DFT results

* SiH2(NHtBu)2 adsorbed on Ge(100)-(2×1), with one OH and one H on each dimer, and every OH on the same side of the row, coverage 0.39 per nm², reacted: split into SiC8H22N2O (with OH from the surface, unbound) and H (on Ge), 1 Si-H bond opened: r2SCAN+rVV10 (remark: not checked against measurements; other products may be lower) reactive adsorption energy from the gas (negative if exothermic) -1.60 eV
* Ni2Si in Pnma, structure type Co2Si, b < a < c, shear plane (010), shear direction [100], all other σij = 0: PBEsol true shear stress (at 1.4% shear strain) 1.06 GPa, true shear stress (at 3.5% shear strain) 2.55 GPa, true shear stress (at 7% shear strain) 4.62 GPa, true shear stress (at 10.5% shear strain) 5.84 GPa, true shear stress (at 14% shear strain) 6.15 GPa, true shear stress (at 17.5% shear strain) 6.32 GPa
* adsorbed SiH2Cl on dmap-precovered (1.9 nm⁻²) Ni/Si-terminated NiSi(111), 1.54 nm² cell, dmap: 1-dimethylamino-2-propoxide: RPBE//rev-vdW-DF2 (remark: the same calculation in rev-vdW-DF2 missed its lab check on clean surfaces; the layer has a lower arrangement that the search missed) formation energy (against SiH4(g), HCl(g) and H2(g)) -0.86 eV
* RuCl4* + H* → RuCl3* + HCl* at the Al-terminated (100) facet of RuAl with 16.7 H per nm² already preadsorbed, slab cell with a surface area of 1.07 nm²: r2SCAN+rVV10//rev-vdW-DF2 (remark: the same calculation in rev-vdW-DF2 missed its lab check on clean surfaces' barriers; the barrier may be too high, as the path starts above the reactants' lowest state; the layer rearranges into a higher form than its reference, and a lower one may exist; only an estimate, as no saddle converged; the clean surface's value is doubtful; further bonds break past the saddle) energy of the transition state less that on the clean surface, both relative to the gas 0.75 eV
* Gd-doped layered hexagonal GaN (33.3% of cation sites, layers held flat), on a wurtzite-phase (0001) template at +3% epitaxial strain, single quasirandom Ga32Gd16N48 supercell: PBEsol (remark: not checked against measurements) energy relative to the wurtzite film 227.7 meV per formula unit
* zircon (ZrSiO4), complex formed by a missing Zr atom and a P dopant on a Si site, charge 0, spin 1/2, about C1 symmetry, nucleus: O with 1 Si at 1.63 Å and 2 Zr at 2.13 to 2.33 Å, 2.76 Å from the atom with the most spin: PBEsol on HSE06 geometries (remark: this charge is never the stable one; the sign means little, as η is near 1) quadrupole coupling eQVzz/h of ¹⁷O 2.46 MHz
* diamond cubic Si in Fd-3m, complex formed by an O interstitial defect and substitutional Te, charge +1, spin 1/2, about Cs symmetry, nucleus: Si with 3 Si at 2.33 to 2.34 Å and 1 Te at 2.58 Å, 4.44 Å from the atom with the most spin: r2SCAN on HSE06 geometries (remark: probably depends on the cell's size) net spin on the atom (in its Voronoi cell) 0.068 electrons
* a Ge dangling bond (backed by three Si) near the interface of SiO2 on relaxed Si0.75Ge0.25(001), 0.5 Å into the Si0.75Ge0.25 from interface 2, total charge +1, reaction: Ge-H + H on an anion → bare Ge + H2: HSE06 (remark: one path at one site in one model; may include a change elsewhere in the stack; this method missed its lab check) energy of the transition state relative to the neutral dangling bond alone, H2 in the gas and a hole at the valence edge of Si0.75Ge0.25 0.58 eV, energy of the final state relative to the neutral dangling bond alone, H2 in the gas and a hole at the valence edge of Si0.75Ge0.25 0.30 eV
* HfSiO4 in I41/amd, La on Hf's site next to La on Hf's site, charge -1, spin 1/2, about C2h symmetry, nucleus: Hf with 8 O at 2.07 to 2.33 Å, 4.51 Å from the atom with the most spin, mean of 2 alike: HSE06 (remark: the isotropic part lacks core polarization) isotropic ¹⁷⁷Hf hyperfine coupling a -0.94 MHz, axial ¹⁷⁷Hf hyperfine coupling b (A∥ = a + 2b) 1.64 MHz
* diamond (C), Si–vacancy pair, net spin moment: 1 μB for charge +1, 2 μB for charge 0: HISS (remark: such values missed their lab check) vertical emission energy if radiative (electron capture at charge +1) 5.80 eV, vertical photoionization energy (hole release from charge +1) 0.22 eV
* tetragonal rutile SnO2, complex formed by an In dopant on a Sn site and an Al dopant on a Sn site, charge -1, spin 1/2, about Cs symmetry, nucleus: Sn with 6 O at 2.02 to 2.11 Å, 3.72 Å from the atom with the most spin: DD-PBE0 on HSE06 geometries net spin on the atom (in its Voronoi cell) 0.000 electrons
* Ge dangling bond back-bonded to three O atoms near the GeO2/Ge(110) interface, 2.0 Å into the amorphous GeO2 from interface 2, total charge 0, reaction: Ge• + H2 → Ge-H + H: r2SCAN+rVV10 (remark: one path at one site in one model; an end point may not be fully relaxed; the end is hardly a minimum; not checked against measurements) reverse barrier 0.03 eV, reaction energy (final less initial state) 1.19 eV
* bare Au(111), ordered monolayer of the sulfonic acid C6H6O3S (R-SO3H → RSO3* + ½ H2, R = phenyl), 4.58 molecules per nm², 2 per cell: rev-vdW-DF2 (remark: this kind of calculation missed its lab check; such changes were mostly too negative; without the herringbone reconstruction) change in work function on coating -1.65 eV
* wurtzite GaN with Mg on 8.33% of the cation sites and Sn on 8.33% of the cation sites, stress-free, one quasi-random Ga40Mg4Sn4N48 cell, lowest unconstrained path found for polarization reversal in 48 formula units: r2SCAN+rVV10 volume per cation site (at the transition state) 23.97 Å³, c/a ratio (at the transition state) 1.638, calculated band gap (at the transition state) 1.6 eV
* Pt(MeCp)Me3 adsorbed on GaN(0001), with OH on three in four of the top Ga atoms and H2O on the rest, coverage 0.95 per nm², intact: r2SCAN+rVV10 (remark: the slab has an unscreened polarization field; the surface is metastable, as it has a lower form) net Bader charge on the adsorbate 0.01 e, vacuum level shift on adsorption -0.11 eV
* bare monoclinic HfO2(-111), F atom (in C4F5; bonded to C; F-C 1.38 Å; one of 2 alike) of reacted hexafluorobutadiene (split into C4F5 (on Hf and O) and F (on Hf)), coverage 0.76 per nm²: PBEsol ΔSCF on r2SCAN+rVV10 geometries (remark: not checked against measurements; other products may be lower) core-level F 1s binding-energy shift (relative to F bonded to C in gaseous C4F6, F-C 1.31 Å) -2.76 eV
* H3O⁺-assisted aqueous hydrolysis of the Sn-O bond in the Sn silicate cluster Sn(OH)3-OSi(OH)3, 3 extra explicit H2O, [etchant] = 1 M, hydrolysis pathway: LC-ωPBE-D3(BJ)/SMD//B3LYP-D4 (remark: this method missed its lab check; includes the metal's uptake of water; the metal may hold too few waters; forms with a further bridge, which can be much lower, were left out) Gibbs energy of the product complex relative to the separated reactants (25 °C) -17.5 kJ/mol
* alpha-Al2O3, complex formed by a Hf dopant on an Al site and a Hf dopant on an Al site, charge 0, spin 1, about Ci symmetry, nucleus: Al with 6 O at 1.84 to 1.99 Å, 3.27 Å from the atom with the most spin, mean of 2 alike: HSE06 (remark: the ground state is unsure; the isotropic part lacks core polarization) isotropic ²⁷Al hyperfine coupling a 12.9 MHz, axial ²⁷Al hyperfine coupling b (A∥ = a + 2b) 0.49 MHz
* amorphous Ga2O3, Ga atom (bonded to 5 O; 3.87 Å from the defect) at an O vacancy (charge 0; the missing O was bonded to 3 Ga; nearest metals Ga at 1.4 Å, Ga at 1.5 Å, Ga at 2.8 Å, Ga at 3.2 Å and Ga at 3.3 Å): LAK on r2SCAN geometries (remark: such values missed their lab check; a learned potential made the glass) quadrupole coupling C_Q of ⁷¹Ga 10.9 MHz
* reaction HfCp2Cl2* → HfCp2Cl* + Cl* on Si-terminated HfSi(210) (axes b < c < a): r2SCAN+rVV10//rev-vdW-DF2 (remark: the same calculation in rev-vdW-DF2 missed its lab check; the top lies below the separated reactants or products) activation barrier from the adsorbed reactant 0.09 eV, energy of the transition state relative to the gas-phase reactant -2.00 eV
* aqueous oxidation of the Si-H bond of Si(OSiH3)(SiH3)2-H (a cluster model of silicon's native oxide) by H2O2 with F⁻, 3 more explicit waters, c(etchant) = 1 mol/L, etchant preassembled, oxidation in multiple steps: ωB97M-V/C-PCM//B3LYP-D4 (remark: this method missed its lab check) Gibbs energy of the reactant complex relative to the separated reactants (25 °C) 32.4 kJ/mol, Gibbs energy of the first transition state relative to the separated reactants (Si-O forms and 2 H transfers, 25 °C) 53.4 kJ/mol, Gibbs energy of the intermediate relative to the separated reactants (adduct, 25 °C) 39.0 kJ/mol, Gibbs energy of the second transition state relative to the separated reactants (H-O forms, Si-H breaks, O-O breaks and H transfer, 25 °C) 92.7 kJ/mol, Gibbs energy of the product complex relative to the separated reactants (25 °C) -415.4 kJ/mol
* insertion reaction IrH(CO)4 + SiF2 → Ir(SiHF2)(CO)4 in the gas phase: r2SCAN-D4//ωB97X-D3(BJ) (remark: the same calculation in ωB97M-V missed its lab check on transition metals' reaction enthalpies) reaction enthalpy at 298 K -193.4 kJ/mol
* post-reaction complex of the ligand exchange GaH(C2H5)2 + AlH3 → GaH2(C2H5) + AlH2(C2H5) in the gas phase, multiplicity: singlet: ωB97X-D3(BJ) Al-C distance (bond that the reaction forms) 1.95 Å, Al-C Mayer bond order (bond that the reaction forms) 1.05
* reaction of the F⁻ anion with InCl2(H2O)–NHIn(OH)2(H2O) (model compound for InN) that cleaves the In–N linkage in water, microsolvated by 3 extra waters, 1 mol/L etchant, metal binds the entering ligand first: LC-ωPBE-D3(BJ)/SMD//B3LYP-D4 (remark: this method missed its lab check; the metal has fewer neighbors than in many solids, so may react far more easily than its film; the metal may hold too few waters; ωB97M-V's barriers on metals are below measured ones; forms with a further bridge, which can be much lower, were left out) Gibbs energy barrier at 25 °C (largest rise from the reactants or any minimum reached first) 73.7 kJ/mol, log10 of the Eyring rate per bond in s⁻¹ (25 °C, 1 mol/L of etchant) -0.1
* amorphous In-Zn oxide (In:Zn = 2:1), metal with a share of the trapped electrons at interstitial H (charge -1; with two electrons trapped on metals): LAK on r2SCAN geometries (remark: such values missed their lab check; a learned potential made the glass; most sites may ionize in a larger cell; some sites aren't minima in HSE06; some sites include a lasting rearrangement of the glass; most sites are probably less stable than at charge +1) size of the quadrupole coupling C_Q of ⁶⁷Zn (mean over 6 sites where that is Zn) 21.7 MHz, size of the quadrupole coupling C_Q of ⁶⁷Zn (lowest of 6 sites where that is Zn) 14.7 MHz, size of the quadrupole coupling C_Q of ⁶⁷Zn (highest of 6 sites where that is Zn) 30.0 MHz, scatter (1σ) of the size of the quadrupole coupling C_Q of ⁶⁷Zn (over 6 sites where that is Zn) 6.6 MHz
* Al4Sb3As in P-43m, W on Al's site, an ordered alloy: HSE06 distance from the W atom to its nearest neighbour, As (charge 0) 2.50 Å, displacement of the W atom from the lattice site (charge 0) 0.30 Å
* a parallel bilayer of boron phosphide in Ab Bc stacking, sites lettered from the bottom, anions in capitals: r2SCAN+rVV10 (remark: not checked against measurements) valence band maximum relative to the vacuum above (at 0.97 of the way from Γ to K) -5.219 eV, share of the valence band maximum on layer 1 from the bottom 90 %, share of the valence band maximum on layer 2 from the bottom 10 %, conduction band minimum relative to the vacuum above (at K) -4.259 eV, share of the conduction band minimum on layer 1 from the bottom 0.00 %, share of the conduction band minimum on layer 2 from the bottom 100 %
* [Fe(C4H5O6)(H2O)4]+ (solvent: water), octahedral, quintet, ligand bound by 1 alcohol OH and 1 carboxyl O, protonated at alcohol O, carboxyl O and coordinated alcohol O; ligand, in any protonation state: L-tartrate: B3LYP-D4/C-PCM with no outer waters highest harmonic wavenumber 3834 cm-1
* Ti2AlN in P6_3/mmc, migration of the Pd interstitial: PBEsol on r2SCAN geometries (remark: not checked against measurements) migration barrier (within the (001) plane) 0.38 eV, upper bound on the migration barrier (in all three dimensions) 9.25 eV, solution energy at the highest saddle (against bulk Pd) 1.15 eV
* HfO2 (orthorhombic, Pca21, polar) with 6.25% of the anions replaced by S, zero stress, Hf32O60S4 supercell, homogeneous polarization switching via the tetragonal phase: r2SCAN+rVV10 (remark: the tetragonal structure is distorted) mean travel of the anions relative to the cations 0.704 Å, effective charge of an anion over its travel -1.93 e
* Si3Ge (P-4m2) with a substitutional N concentration of 1.9×10²⁰/cm³ (0.521% of Si lattice sites), ordered alloy, periodic array of neutral dopants, site next to 4 Si, undoped r2SCAN lattice, site symmetry m, no SOC: TASK on r2SCAN geometries (remark: not checked against measurements) shift of the valence band edge on doping (aligned at the host's cores) -0.004 eV, spectral weight kept by the valence band edge 92 %, share of the valence band edge on N 0.5 %, spin splitting of the valence band edge (minority minus majority) -0.015 eV, shift of the conduction band edge on doping (aligned at the host's cores) 0.006 eV, spectral weight kept by the conduction band edge 99 %
* α-cristobalite SiO2(101) with a single-silanol density of 4.9 nm⁻², band of the antisymmetric C-H stretch of CH3 bonded to N (the higher in wavenumber of 2 such; 2 modes per cell) at the reacting site before the step O-Hf(C5H5)(NMe2)(OH)* + H2O → O-Hf(C5H5)(OH)2* + HNMe2 (earlier: HfCp(NMe2)3 binds at O-H and loses NMe2 as HNMe2, then H2O replaces the grafted group's NMe2 with OH, releasing HNMe2), 1.6 nm² per periodic cell: r2SCAN+rVV10 (remark: such values missed their lab check in r2SCAN+rVV10) harmonic wavenumber of the band's lowest mode 3084 cm-1, harmonic wavenumber of the band's highest mode 3095 cm-1